DFT results

When wurtzite-structure GaN containing 16.7 at.% zinc and 16.7 at.% zirconium relative to total cations ((0001) film at -2% biaxial strain, one quasi-random Ga32Zn8Zr8N48 cell) is calculated with r2SCAN (remark: not checked against measurements), the longitudinal sound speed along c at open circuit is 7.25 km/s.

We ran LDA on wurtzite-structure AlN containing 16.7 at.% zinc and 16.7 at.% germanium relative to total cations (stress-free, one quasi-random Al32Zn8Ge8N48 cell) (remark: the same calculation in HSE06 missed its lab check) and found that its calculated band gap (counting any defect levels) is 1.97 eV.

We ran r²SCAN-D4//ωB97X-D3(BJ) on the gas-phase dissociative ionization e⁻ + TeOF2 → TeF2 + O⁺ + 2 e⁻ (remark: not checked against measurements) and found that its thermochemical threshold energy at 0 K is 18.28 eV.

We ran ωB97X-D3(BJ) on gaseous ScH(vinyl)2 (name: hydridodivinylscandium) and found that its Hirshfeld charge on the Sc atom is 0.60 e, its Hirshfeld charge on the lone H on the central Sc is -0.24 e and its Hirshfeld charge on each vinyl ligand is -0.18 e.

We ran PBEsol on cubic rocksalt (B1) AlN with zinc and zirconium substituting 4.17% and 4.17% of the cations, respectively (stress-free, one quasi-random Al44Zn2Zr2N48 cell) (remark: not checked against measurements) and found that its lattice constant a is 4.091 Å.

When P substituting for Ru at the coincidence interface of RuAl(110) with Si-terminated 3C-SiC(111) (one solute atom per 1.64 nm², matched at 13:20 surface cells, rotated by 16.1°, SiC strained by 0.8% and -1.3%) is calculated with PBEsol (remark: the same calculation in r2SCAN missed its lab check; an idealized interface, with no sites tried inside the SiC), the Rice-Wang change in the work of separation per solute atom (negative if embrittling) (solute on the RuAl fracture surface) is -1.11 eV.

When a Ga atom (with a share of the trapped electrons; neighbours O at 1.87, 1.88 and 1.92 Å; nearest metal In at 2.54 Å; 1.44 Å from the defect) at an O vacancy (charge 0; the missing O was bonded to 1 In and 2 Ga; nearest metals Ga at 1.4 Å, Ga at 2.0 Å, In at 2.1 Å, Ga at 3.4 Å and Ga at 3.4 Å) in a-In-Ga-O (cation ratio In:Ga = 1:2) is calculated with r²SCAN ΔSCF (remark: not checked against measurements; a learned potential made the glass), the core-level Ga 2p binding-energy shift (relative to its element's mean in the defect-free film) is 0.06 eV.

When tricarbonyl(trimethylenemethane)ruthenium adsorbed on a full inhibitor layer of butanethiol (bound by BuSH + OH* → C4H9S* + H2O; 5.2 per nm²), less one molecule per cell, on amorphous InGaZnO4 film surface with an areal OH density of 6.9/nm² (1.16 nm² cell) is calculated with rev-vdW-DF2//r²SCAN+rVV10 (remark: not checked against measurements; one patch of a glass that a learned potential made; the slab has a lower form), the molecular adsorption energy (negative if bound) is -0.42 eV.